Simulation summary

2H-MoSe2 (P63/mmc) with V on 3.12% of the Mo sites (5.0×10²⁰ cm⁻³), bulk layered crystal, periodic array of neutral dopants, at the undoped r2SCAN+rVV10 lattice, no spin-orbit coupling
functional: TASK on r2SCAN+rVV10 geometries
remark: not checked against measurements
retained spectral weight (unfolded band, Fermi surface): 69 %
V-projected weight of the band at EF: 12 %
replaced-atom character of the undoped band at the Fermi surface: 2.2 %

Pd₂Al in Pnma, orthorhombic, geometry optimized at the r²SCAN level, axis convention b < a < c
functional: r2SCAN + Boltzmann transport with a constant mean free path
remark: not checked against measurements
transverse Lorentz-force magnetoresistance Δρ/ρ (mean over three axes, B × MFP = 100 T nm): 1.7 %
transverse Lorentz-force magnetoresistance Δρ/ρ (mean over three axes, B × MFP = 1000 T nm): 41 %
orbital Δρ∥/ρ0 averaged over three axes at Bℓ = 100 T·nm: 1.2 %
orbital Δρ∥/ρ0 averaged over three axes at Bℓ = 1000 T·nm: 24 %

Mo(NO)* → Mo* + NO* on the Mo(110) surface
functional: rev-vdW-DF2
remark: this method missed its lab check; a ligand is bound by another atom than usual
forward barrier Ea,fwd, referenced to the adsorbed reactant: 0.55 eV

YAG (Y₃Al₅O₁₂) in Ia3̄d, cubic, ruthenium-for-aluminum substitution (Ru_Al), Wyckoff 16a site, 6-fold coordinated by O, mean neighbour distance 1.92 Å
functional: r2SCAN with HSE06 band edges
zero-phonon line (ZPL) for hole capture at q = 0: 3.19 eV
Franck–Condon shift for hole capture at charge 0: 0.97 eV
mean phonon energy of the q → q + 1 hole-capture transition with q = 0: 78 meV
lower bound on the electron–phonon coupling strength (Huang–Rhys S) for hole capture at defect charge 0: 12.5
classical barrier ΔEb for non-radiative hole capture in the 0 charge state: 1.27 eV
photoluminescence linewidth at room temperature for recombination of a valence-band hole with the defect in charge state 0: 0.68 eV

amorphous oxide with a metal composition of In:Ga:Zn = 1:4:1, Ga atom (bonded to 4 O; 3.89 Å from the defect) at interstitial H (charge +1; as a hydroxyl; nearest metals Ga at 2.4 Å, Ga at 2.5 Å, Ga at 2.6 Å, Ga at 2.6 Å and In at 2.7 Å)
functional: LAK on r2SCAN geometries
remark: such values missed their lab check; a learned potential made the glass
quadrupole interaction constant C_Q of the ⁷¹Ga nucleus: 24.3 MHz

α-cristobalite SiO2(101) with 4.9 single silanols per nm², band of the O-H stretch of OH bonded to Ru and Si (one mode per cell) at the reacting site after the step O-H* + RuCp2 → O-Ru(C5H5)* + CpH, 1.6 nm² cell
functional: PBEsol
remark: not checked against measurements; the product may have lower forms; rough, from few k-points
IIR per cell (in-plane, x + y): 73 km/mol

the gas-phase dissociative electron attachment e⁻ + CoMe(CO)2 → CoMe(CO)⁻ + CO
functional: PBE0-D3(BJ)//ωB97X-D3(BJ)
remark: not checked against measurements
thermochemical threshold at 0 K: -0.12 eV

a shorted capacitor of polar (Pca21) Hf0.5Zr0.5O2 (111) between Ru(0001) electrodes, 6 cation planes thick, ordered alloy, hcp Ru strained to fit the film, abrupt single-domain model, polarization counted from cubic fluorite, with 1/2 O removed for each outermost cation at its top interface
functional: LDA on r2SCAN+rVV10 geometries
remark: not checked against measurements
interface-averaged electron Schottky barrier in the up-polarized state minus that in the down-polarized state: -0.12 eV
Eup − E_down per unit area: -0.13 J m-2

graphite(0001) slab, one impact of a neutral 30 eV Ar atom, normally incident, aimed 0.70 Å from one top-layer C atom and 0.72 Å from another, substrate temperature 0 K, depths relative to the highest substrate atom, negative above it
functional: r2SCAN molecular dynamics
remark: one trajectory, not a mean
change in potential energy ΔU at t = 1.1 fs: -0.02 eV
change in potential energy ΔU at t = 6.5 fs: 0.31 eV
change in potential energy ΔU at t = 12 fs: 2.97 eV
change in potential energy ΔU at t = 18.1 fs: 11.81 eV
change in potential energy ΔU at t = 21.2 fs: 15.37 eV
change in potential energy ΔU at t = 38.4 fs: 19.17 eV

two-atom system of uncharged P and Sr in free space, lowest electronic state found, relative to the separated-atom limit
functional: scalar-relativistic r2SCAN
remark: not checked against measurements
V(r = 0.2 Å): 10581.8 eV
V(r = 0.25 Å): 6503.5 eV
V(r = 0.3 Å): 4235.5 eV
V(r = 0.35 Å): 2913.5 eV
V(r = 0.4 Å): 2100.0 eV
V(r = 0.45 Å): 1552.6 eV

vacuum-separated ZrO₂ (112) slab containing 6 cation planes and constructed from the tetragonal structure (space group P42/nmc), indices in the a, b, c = 3.6, 3.6, 5.2 Å setting, adsorbate-free, no symmetry breaking allowed
functional: one-shot HSE06 on r2SCAN+rVV10 orbitals and geometries
remark: not checked against measurements
parent-crystal ΔE vs. bulk monoclinic (P21/c): 96.6 meV per cation

bare Ru(0001) as against amorphous SiO₂ with 4.1 × 10¹⁴ OH/cm², initial uptake of RuO4 after the inhibitor butylphosphonic acid (100 Pa; a full layer wherever it stays), precursor gas at 10 Pa
functional: transition-state theory on rev-vdW-DF2//r2SCAN+rVV10 (no better than guessing on published processes)
remark: this method missed its lab check on sticking probabilities; first steps on ideal surfaces, not a film's selectivity; one patch of a glass that a learned potential made; the slab has a lower form; this approach missed its lab check on selectivity; uptake on Ru(0001) may be too low
orders of magnitude by which uptake on Ru(0001) is faster than on SiO₂ at 150 °C: 1.2
orders of magnitude by which uptake on Ru(0001) is faster than on SiO₂ at 250 °C: 0.9

amorphous In-Ga-Zn oxide (In:Ga:Zn = 1:1:4), Zn atom (neighbours O at 1.84, 1.98 and 2.02 Å; nearest metal Ga at 2.76 Å; 1.71 Å from the defect) at an O vacancy (charge +1; the missing O was bonded to 1 Ga and 3 Zn; nearest metals Ga at 1.7 Å, Zn at 1.7 Å, Zn at 2.2 Å, Zn at 2.6 Å and Zn at 2.9 Å)
functional: HSE06 on r2SCAN geometries
remark: not checked against measurements; a learned potential made the glass; the isotropic part lacks core polarization; this form is never the stable one in HSE06
⁶⁷Zn Fermi contact coupling constant: 13.1 MHz
zinc-67 principal hyperfine parameter A of smallest magnitude: 2.1 MHz
⁶⁷Zn hyperfine principal value (intermediate in magnitude): 8.4 MHz
largest-magnitude principal value of the ⁶⁷Zn hyperfine tensor: 28.8 MHz

BaTiO3 in P4mm, tetragonal perovskite structure, in tension along [001], other stresses relaxed
functional: r²SCAN
remark: in r2SCAN the structure is unstable, or nearly so, even before it's strained; the structure may change to another form before the highest stress
elastic strain energy per atom under a tensile strain of 55%: 322.6 meV per atom
elastic strain energy per atom under a tensile strain of 57.5%: 355.6 meV per atom

GaAs in F-43m, ordered alloy with Mg on 1 of 8 Ga sites, neutral Ga7MgAs8 cell of symmetry F-43m, in shear on (111) along [11-2], other stresses relaxed
functional: HSE06 on r2SCAN geometries
remark: on a coarse k-mesh that may miss the band edges
Eg at the highest stress reached in r2SCAN (highest filled to lowest empty state, 0 if the impurity supplies carriers): 0.00 eV

two-atom system of uncharged F and Ta in free space, lowest-lying state found, classical elastic scattering, repulsive part of the interaction, vs. relative kinetic energy
functional: scalar-relativistic MP2
remark: not checked against measurements
σMT(E = 100 eV): 2.87 Å²
σMT(E = 300 eV): 1.80 Å²
σMT(E = 1000 eV): 0.960 Å²
σMT(E = 3000 eV): 0.474 Å²